Computed values

We ran transition-state theory on optB88-vdW//r2SCAN+rVV10 (no better than guessing on published processes) on the initial uptake of bis(acetylacetonato)dicarbonylruthenium with no inhibitor on amorphous Si₃N₄ bearing 4.3 NH₂ and 4.3 NH nm⁻² compared with amorphous SiO₂ bearing 4.1 OH nm⁻² (precursor supplied at 10 Pa) (remark: r2SCAN+rVV10 missed its lab check on sticking probabilities; first steps on ideal surfaces, not a film's selectivity; one patch of a glass that a learned potential made; the limits are for a further step that takes 1 s or no time; the slab has a lower form; this approach missed its lab check on selectivity; uptake on Si3N4 may be too low; uptake on SiO2 is rough) and found that its lower bound on log10 of the Si₃N₄:SiO₂ uptake-rate ratio at 150 °C is -11.7 and its upper limit of the common logarithm of the ratio of the uptake rate on Si₃N₄ to that on SiO₂ at 150 °C is -4.2.